Simulation summary

* Na3Hg2F8 (space group C2/m, monoclinic): r2SCAN number of electrons in occupied 5d states per Hg atom 9.7, occupied Hg 5d band center relative to the Fermi level -4.45 eV, number of electrons in occupied 2p states per F atom 5.7, occupied F 2p band center relative to the Fermi level -2.32 eV
* CaV(PO4)2 (space group C2/m, monoclinic): r2SCAN+U stiffness coefficient c46 -16.8 GPa
* Sc6CuTe2 (space group P-62m): r2SCAN formation energy -0.69 eV/atom
* Ta3NbC2As2 (space group P3m1): r2SCAN spectral reflectance R(λ) at 450 nm 46 %, spectral reflectance R(λ) at 550 nm 52 %, spectral reflectance R(λ) at 633 nm 55 %, spectral reflectance R(λ) at 650 nm 55 %
* GaAlBi2 (space group I-42d, tetragonal): r2SCAN+rVV10 solar absorptance of an opaque sample 55 %, luminous transmittance of a 10 nm thick film 34 %, bandwidth of hyperbolic dispersion 0.00 eV, mean imaginary dielectric constant ε₂ due to interband transitions at wavelengths of 800 to 2500 nm 9.9
* CuZr4Se4S4 (space group F-43m, cubic): r2SCAN closest Cu–S contact distance 2.33 angstrom, closest Zr–S contact distance 2.61 angstrom, closest Zr–Se contact distance 2.67 angstrom
* CaMnO2 (space group Fd-3m): r2SCAN+U stiffness coefficient c11 200 GPa, stiffness coefficient c12 102 GPa, stiffness coefficient c44 80.0 GPa
* LiTl2AgTe4 (space group I-4): r2SCAN+rVV10 E(VB) − E(VB−1) 0.00 eV
* Sr4Pt4Si (space group P42/n): r2SCAN mean imaginary dielectric constant ε₂ due to interband transitions at wavelengths of 800 to 2500 nm 29
* YInAl (space group P-6m2, hexagonal): r2SCAN bare plasma frequency ωpl 4.55 eV, rms electron group velocity at EF 6.89 ×10⁵ m/s, λ × ρ0 17.6 ×10⁻¹⁶ Ω m², plasma frequency along the direction where it is lowest 3.95 eV, largest intraband plasma frequency 5.55 eV, product of resistivity and electron mean free path along the most favourable axis 13.0 ×10⁻¹⁶ Ω m²
* SrYCuSi3 (space group Fmmm, orthorhombic): r2SCAN orbital-resolved DOS at EF for Sr 4d (eV⁻¹ per Sr atom) 0.59, orbital-resolved DOS at EF for Y 4d (eV⁻¹ per Y atom) 0.90, orbital-resolved DOS at EF for Cu 3d (eV⁻¹ per Cu atom) 0.073, orbital-resolved DOS at EF for Si 3p (eV⁻¹ per Si atom) 0.16
* Rb2LiGaF6 (space group R-3m, rhombohedral): r2SCAN B/G ratio 1.77, compressional wave velocity 4.37 km s⁻¹, transverse wave speed cT 2.48 km s⁻¹, average sound velocity 2.75 km s⁻¹, TD 340 K, κ_min 0.89 W m-1 K-1